DFT results

ZnPd3Ca2As4 (space group P-4m2) / r²SCAN / size of the Zn NMR quadrupolar coupling C_Q: 1.24 MHz / maximum zinc nuclear quadrupole resonance (NQR) frequency: 0.371 MHz
CuTiZr (space group I4mm) / r²SCAN / size of the Ti NMR quadrupolar coupling C_Q: 1.61 MHz / maximum titanium nuclear quadrupole resonance (NQR) frequency: 0.344 MHz / main component V_zz of the EFG tensor at Cu: -3.92 ×10²¹ V/m² / asymmetry parameter η of the Cu EFG tensor: 0.00 / size of the Cu NMR quadrupolar coupling C_Q: 20.9 MHz / maximum copper nuclear quadrupole resonance (NQR) frequency: 10.4 MHz
Ga4Ir3Sr (space group P4/mmm) / r²SCAN / size of the Ga NMR quadrupolar coupling C_Q: 3.67 MHz / maximum gallium nuclear quadrupole resonance (NQR) frequency: 1.85 MHz
NaHgReO4 (space group Cmcm) / r²SCAN+rVV10 / size of the Re NMR quadrupolar coupling C_Q: 352 MHz / maximum rhenium nuclear quadrupole resonance (NQR) frequency: 95.3 MHz
CuMn2P2O8 (space group P-1) / r²SCAN+U / size of the Mn NMR quadrupolar coupling C_Q: 27.6 MHz / maximum manganese nuclear quadrupole resonance (NQR) frequency: 7.97 MHz / main component V_zz of the EFG tensor at P: -1.87 ×10²¹ V/m² / asymmetry parameter η of the P EFG tensor: 0.48
LiCuPu2O8 (space group Cmmm) / r²SCAN+U / size of the Cu NMR quadrupolar coupling C_Q: 71.9 MHz / maximum copper nuclear quadrupole resonance (NQR) frequency: 36.6 MHz
InZr4N2 (space group Cmcm) / r²SCAN / size of the N NMR quadrupolar coupling C_Q: 0.452 MHz / maximum nitrogen nuclear quadrupole resonance (NQR) frequency: 0.431 MHz
GaCuNi2 (space group Pmmn) / r²SCAN / size of the Cu NMR quadrupolar coupling C_Q: 3.59 MHz / maximum copper nuclear quadrupole resonance (NQR) frequency: 1.81 MHz / main component V_zz of the EFG tensor at Ga: 0.69 ×10²¹ V/m² / asymmetry parameter η of the Ga EFG tensor: 0.33 / size of the Ga NMR quadrupolar coupling C_Q: 2.87 MHz / maximum gallium nuclear quadrupole resonance (NQR) frequency: 1.46 MHz
Mg2GeO4 (space group Fddd) / r²SCAN / size of the Ge NMR quadrupolar coupling C_Q: 28.4 MHz / maximum germanium nuclear quadrupole resonance (NQR) frequency: 4.64 MHz / main component V_zz of the EFG tensor at O: 7.55 ×10²¹ V/m² / asymmetry parameter η of the O EFG tensor: 0.44 / size of the O NMR quadrupolar coupling C_Q: 4.67 MHz / maximum oxygen nuclear quadrupole resonance (NQR) frequency: 1.35 MHz
La2Rh4GaSn3 (space group P-4m2) / r²SCAN / size of the Ga NMR quadrupolar coupling C_Q: 5.58 MHz / maximum gallium nuclear quadrupole resonance (NQR) frequency: 2.79 MHz
BiLaGeO5 (space group Pbca) / r²SCAN / size of the Bi NMR quadrupolar coupling C_Q: 548 MHz / maximum bismuth nuclear quadrupole resonance (NQR) frequency: 91.1 MHz / main component V_zz of the EFG tensor at Ge: 3.16 ×10²¹ V/m² / asymmetry parameter η of the Ge EFG tensor: 0.99 / size of the Ge NMR quadrupolar coupling C_Q: 15.0 MHz / maximum germanium nuclear quadrupole resonance (NQR) frequency: 2.28 MHz
W8VNb2 (space group C2/m) / r²SCAN / size of the V NMR quadrupolar coupling C_Q: 0.596 MHz / maximum vanadium nuclear quadrupole resonance (NQR) frequency: 0.128 MHz
InZnZr2 (space group P4/mmm) / r²SCAN / size of the Zn NMR quadrupolar coupling C_Q: 12.0 MHz / maximum zinc nuclear quadrupole resonance (NQR) frequency: 3.60 MHz / main component V_zz of the EFG tensor at In: -13.7 ×10²¹ V/m² / asymmetry parameter η of the In EFG tensor: 0.00 / size of the In NMR quadrupolar coupling C_Q: 255 MHz / maximum indium nuclear quadrupole resonance (NQR) frequency: 42.5 MHz
Zn2Ir2La (space group P4/mmm) / r²SCAN / size of the Zn NMR quadrupolar coupling C_Q: 33.0 MHz / maximum zinc nuclear quadrupole resonance (NQR) frequency: 9.43 MHz
AlCu2Ni6Ca3 (space group R-3m) / r²SCAN / size of the Cu NMR quadrupolar coupling C_Q: 28.8 MHz / maximum copper nuclear quadrupole resonance (NQR) frequency: 14.4 MHz / main component V_zz of the EFG tensor at Al: -2.49 ×10²¹ V/m² / asymmetry parameter η of the Al EFG tensor: 0.00 / size of the Al NMR quadrupolar coupling C_Q: 8.82 MHz / maximum aluminum nuclear quadrupole resonance (NQR) frequency: 2.65 MHz
CuBi2SbSe5 (space group Cmc2_1) / r²SCAN+rVV10 / size of the Sb NMR quadrupolar coupling C_Q: 129 MHz / maximum antimony nuclear quadrupole resonance (NQR) frequency: 38.8 MHz
ZrLaF7 (space group P2_1) / r²SCAN / size of the Zr NMR quadrupolar coupling C_Q: 6.23 MHz / maximum zirconium nuclear quadrupole resonance (NQR) frequency: 1.71 MHz
Ca2MnNpO6 (space group R-3) / r²SCAN+U / size of the Mn NMR quadrupolar coupling C_Q: 1.65 MHz / maximum manganese nuclear quadrupole resonance (NQR) frequency: 0.494 MHz / main component V_zz of the EFG tensor at O: 3.08 ×10²¹ V/m² / asymmetry parameter η of the O EFG tensor: 0.50 / size of the O NMR quadrupolar coupling C_Q: 1.91 MHz / maximum oxygen nuclear quadrupole resonance (NQR) frequency: 0.547 MHz
TaAg3Br2Cl6 (space group C2/m) / r²SCAN+rVV10 / size of the Br NMR quadrupolar coupling C_Q: 147 MHz / maximum bromine nuclear quadrupole resonance (NQR) frequency: 81.7 MHz
ZnCa2Ge3 (space group P6_3/mmc) / r²SCAN / size of the Zn NMR quadrupolar coupling C_Q: 33.6 MHz / maximum zinc nuclear quadrupole resonance (NQR) frequency: 10.1 MHz
Fe2CaNaSi4O12 (space group P1) / r²SCAN+U / size of the Ca NMR quadrupolar coupling C_Q: 4.48 MHz / maximum calcium nuclear quadrupole resonance (NQR) frequency: 0.926 MHz
MnMgRbBr5 (space group C2/c) / r²SCAN+U+rVV10 / size of the Mg NMR quadrupolar coupling C_Q: 6.05 MHz / maximum magnesium nuclear quadrupole resonance (NQR) frequency: 1.69 MHz / main component V_zz of the EFG tensor at Mn: -1.49 ×10²¹ V/m² / asymmetry parameter η of the Mn EFG tensor: 0.93 / size of the Mn NMR quadrupolar coupling C_Q: 11.9 MHz / maximum manganese nuclear quadrupole resonance (NQR) frequency: 3.17 MHz
ZrTa2Co9 (space group R-3m) / r²SCAN / size of the Ta NMR quadrupolar coupling C_Q: 1085 MHz / maximum tantalum nuclear quadrupole resonance (NQR) frequency: 232 MHz
Cu4CaAs3 (space group P4/mmm) / r²SCAN / size of the Cu NMR quadrupolar coupling C_Q: 5.08 MHz / maximum copper nuclear quadrupole resonance (NQR) frequency: 2.70 MHz
Pb2MgEu (space group P4/mmm) / r²SCAN / size of the Mg NMR quadrupolar coupling C_Q: 1.02 MHz / maximum magnesium nuclear quadrupole resonance (NQR) frequency: 0.306 MHz / main component V_zz of the EFG tensor at Pb: -37.9 ×10²¹ V/m² / asymmetry parameter η of the Pb EFG tensor: 0.95
CaHfWO6 (space group P-31c) / r²SCAN / size of the Hf NMR quadrupolar coupling C_Q: 1018 MHz / maximum hafnium nuclear quadrupole resonance (NQR) frequency: 218 MHz / main component V_zz of the EFG tensor at W: 5.27 ×10²¹ V/m² / asymmetry parameter η of the W EFG tensor: 0.00 / main component V_zz of the EFG tensor at O: 1.26 ×10²¹ V/m² / asymmetry parameter η of the O EFG tensor: 0.21
NiMnP4 (space group P2/m) / r²SCAN / size of the Ni NMR quadrupolar coupling C_Q: 8.72 MHz / maximum nickel nuclear quadrupole resonance (NQR) frequency: 4.46 MHz
MoAuAl2 (space group P4/mmm) / r²SCAN / size of the Al NMR quadrupolar coupling C_Q: 9.37 MHz / maximum aluminum nuclear quadrupole resonance (NQR) frequency: 2.73 MHz
BiCaKBr6 (space group P-31c) / r²SCAN+rVV10 / size of the Ca NMR quadrupolar coupling C_Q: 0.174 MHz / maximum calcium nuclear quadrupole resonance (NQR) frequency: 0.037 MHz / main component V_zz of the EFG tensor at Bi: 0.058 ×10²¹ V/m² / asymmetry parameter η of the Bi EFG tensor: 0.00 / size of the Bi NMR quadrupolar coupling C_Q: 0.592 MHz / maximum bismuth nuclear quadrupole resonance (NQR) frequency: 0.099 MHz
GaV2Ti (space group Cmcm) / r²SCAN / size of the Ga NMR quadrupolar coupling C_Q: 30.6 MHz / maximum gallium nuclear quadrupole resonance (NQR) frequency: 15.3 MHz
Ca2Sr (space group P-3m1) / r²SCAN / size of the Ca NMR quadrupolar coupling C_Q: 0.233 MHz / maximum calcium nuclear quadrupole resonance (NQR) frequency: 0.050 MHz
Ca2LaAg3 (space group P4/mmm) / r²SCAN / size of the La NMR quadrupolar coupling C_Q: 27.6 MHz / maximum lanthanum nuclear quadrupole resonance (NQR) frequency: 5.92 MHz